Within ωB97M-V//ωB97X-D3(BJ), the gas-phase dissociative electron attachment e⁻ + InMe2(Me-amd) → InMe(Me-amd)⁻ + CH3 (Me-amd: N,N'-dimethylacetamidinato) (remark: not checked against measurements) is found to have a reaction threshold energy from thermochemistry at 0 K of 1.61 eV.
substitutional N at the O site in a-InGaZnO with In:Ga:Zn = 1:3:2 (Fermi level at the conduction band minimum, against ½N2 and ½O2) was studied in DD-PBE0 (remark: a learned potential made the glass; not checked against measurements, and a related check on crystals missed), where its standard deviation of the formation energy over sites, charge state +1 equals 0.37 eV and its standard deviation of the formation energy over sites, charge state -1 equals 0.29 eV.
Within RPBE ΔSCF on r²SCAN+rVV10 geometries, an N atom (bonded to 2 H and C, and to Ru of the surface; donating an H bond to O) of intact adsorbed aniline on (2×2)-O/Ru(0001) (0.25 ML, hcp hollow) (coverage 0.99 per nm²) (remark: not checked against measurements) is found to have a core-level N 1s binding-energy shift (relative to N bonded to 2 H and C in gaseous aniline, after adding the adsorbate-free surface's work function) of -0.22 eV.
VCl₄/hydroxylated α-Al₂O₃(0001), bridging OH density 15.3 nm⁻² (coverage 0.73 per nm², intact) was studied in r²SCAN+rVV10 (remark: a bond of the surface opens), where its shortest bond length between an V atom of the adsorbate and an O atom of the surface equals 1.67 Å, its min. d(H···Cl), H-bond with surface O-H as the donor equals 1.99 Å and its largest Δd(V-Cl) on adsorption equals 0.229 Å.
the gas-phase reaction SiH(NMe2)3 + H2O → SiH(NMe2)2(OH) + HNMe2 was studied in ωB97M-V//PBE0-D3(BJ) (remark: not checked against measurements; the barrier from the reactants' complex may be much higher), where its Δ‡H (one step, 298 K, from separated reactants) equals 66.8 kJ/mol, its ΔG‡ (298 K, 1 bar), one step, relative to separated reactants equals 115 kJ/mol, its ΔG‡ (500 K, 1 bar), one step, relative to separated reactants equals 148 kJ/mol and its ΔG‡ (700 K, 1 bar), one step, relative to separated reactants equals 180 kJ/mol.
the gas-phase oxidative addition Rh(EtCp) + H2 → RhH2(EtCp) was studied in ωB97X-D3(BJ), where its cleaved H-H bond distance in the product equals 1.84 Å, its residual Mayer bond order of the cleaved H-H bond in the product equals 0.04, its d(Rh–H) of the new bond in the product equals 1.56 Å, its Mayer bond order of the product's new rhodium–hydrogen bond equals 0.89 and its Hirshfeld partial charge on Rh in the reaction product equals 0.24 e.
The reaction 1/2 Cl2(g) → Cl(surface) on initially bare cubic TaN(100), after adsorbing 10.4 Cl per nm² (0.77 nm² cell) was studied in r²SCAN+rVV10 (remark: not checked against measurements; a rebuilt layer, which a real surface needn't reach; r2SCAN+rVV10's magnetism here may be an artefact; the slab may be too thin; the starting surface has a lower form), where its integral reaction energy at this coverage, averaged from zero coverage equals -2.62 eV and its ΔEr averaged over the coverage interval starting at 7.8 nm⁻² and ending at this coverage equals -2.04 eV.
An O atom (neighbours Ga at 1.88 Å (which has 5 O), Zn at 2.10 Å (5 O), In at 2.14 Å (5 O), In at 2.35 Å (5 O); 2.62 Å from the defect) at an O vacancy (charge 0; the missing O was bonded to 3 In and 1 Zn; nearest metals Zn at 1.6 Å, In at 2.0 Å, In at 2.3 Å, In at 2.5 Å and Zn at 3.0 Å) in am-InGaZnO₄ (1 eV broadening, energy scale calibrated to ZnO's measured peak) was studied in r²SCAN with a full core hole (remark: such values missed their lab check; a learned potential made the glass), where its X-ray absorption onset E_onset at the O K edge (0.25 Mb criterion) equals 531.33 eV, its O K-edge XAS intensity-weighted average energy (IWAE, 528–548 eV) equals 538.61 eV, its O K-edge XANES peak energy (peak 1 of 3) equals 534.6 eV, its energy position of oxygen K-edge XANES peak 2 of 3 equals 540.4 eV and its photon energy at the 3rd of 3 O K-edge absorption maxima equals 545.1 eV.
A surface Ru atom (bonded to 6 Al and 4 Ru, and to Cl of the adsorbate; level with the adsorbate-free surface's top heavy atom; one of 3 alike) beside reacted SnCl4 (split into Cl2Sn (on Ru) and 2 × Cl (on Al and Ru)) on clean RuAl(110) surface (coverage 1.00 per nm²) was studied in RPBE ΔSCF on r²SCAN+rVV10 geometries (remark: its lab check passed, but had no case like this; its calibration, in a metal, may not carry over; other products may be lower), where its Ru 3d5/2 core-level binding energy (CLBE, Fermi-level reference, aligned to one measured peak) equals 278.68 eV.
Within RPBE on rescaled rev-vdW-DF2 geometries, Al_Si in NiSi₂(111) (Si termination, depth 3.0 Å) (remark: the same calculation in rev-vdW-DF2 missed its lab check on pure metals) is found to have a substitution energy E_sub (Al on the Si site, elemental solid reference states) of -0.77 eV and a segregation energy relative to the equivalent site 4.6 Å below the surface (negative if this site is favored) of -0.03 eV.
Bis(ethylcyclopentadienyl)ruthenium adsorbed on a full inhibitor layer of butyltrihydroxysilane (bound by Si(nBu)(OH)3 + NH2* → SiC4H11O3* + NH3; 3.4 per nm²) on amorphous Si3N4 with 4.3 NH2 and 4.3 NH per nm² (1.16 nm² cell) was studied in transition-state theory on ωB97M-V//r²SCAN+rVV10 (remark: not checked against measurements; one patch of a glass that a learned potential made; the slab has a lower form; with estimated vibrations), where its Arrhenius activation energy Ea,des for desorption of the intact molecule, T = 250 °C equals 1.02 eV, its log10[k_des,mol (s⁻¹)] at 150 °C equals 6.1, its log10[k_des,mol (s⁻¹)] at 250 °C equals 8.5 and its log10[k_des,mol (s⁻¹)] at 350 °C equals 10.0.
Within HSE06, an indium-site vacancy in zincblende InP (charge -2, spin 1/2, about C3v symmetry, nucleus: In with 4 P at 2.56 Å, 6.36 Å from the atom with the most spin, mean of 3 alike) (remark: the isotropic part lacks core polarization) is found to have a ¹¹⁵In hyperfine A-tensor eigenvalue with the smallest absolute value of 3.43 MHz, a ¹¹⁵In A-tensor principal component (middle in magnitude) of 3.97 MHz and a ¹¹⁵In hyperfine A-tensor eigenvalue with the largest absolute value of 13.7 MHz.
Within HSE06 ΔSCF on r²SCAN+rVV10 geometries, a Cl atom (bonded to Sn; 1.4 Å above the adsorbate-free surface's top heavy atom; one of 3 alike) of intact adsorbed SnCl4 on silanol-terminated SiO₂ (α-cristobalite, (101) face) with 4.9 single ≡Si–OH sites per nm² (coverage 0.61 per nm²) (remark: its lab check passed, but had no case like this) is found to have a Cl 2p3/2 core-electron binding energy (CEBE) from the adsorbate-free substrate's vacuum level on a scale anchored to one measured line of 205.23 eV.
Within r²SCAN, a hydrogen–carbon defect pair (Hᵢ–C(Ge)) in diamond-cubic Ge (Fd-3m) (net spin 1 μB at charge 0 and 0 μB at charge -1, in a metastable form at charge 0) (remark: it has rearranged away from the named sites; one charge would lose its carrier to a band; depends on the cell's size; such energies were too low in their lab check) is found to have a vertical luminescence energy for conduction-band electron capture, initial defect charge 0 of 0.24 eV and a vertical absorption energy for exciting a valence band electron to the defect at charge 0 of 0.21 eV.
A free-standing 0.8 nm diameter [010] nanowire of NiSi (Pnma) (14 atoms per repeat, as Ni7Si7) was studied in PBEsol on rescaled r²SCAN geometries (remark: partly reconstructed from the ideal cut; functionals differ widely on its moments; its moments gain little, and may vanish with more k-points), where its Fermi-level DOS per atom equals 0.679 states/(eV atom).
Within ωB97X-D3(BJ), the product complex of the gas-phase protolysis Ir(EtCp)(chd) + N2H4 → Ir(NH2NH)(chd) + EtCpH (singlet; EtCpH: 1-ethylcyclopentadiene, chd: 1,3-cyclohexadiene) is found to have a H-C bond distance (bond that forms during the reaction) of 1.10 Å and a Mayer bond order of the H–C bond formed in the reaction of 0.90.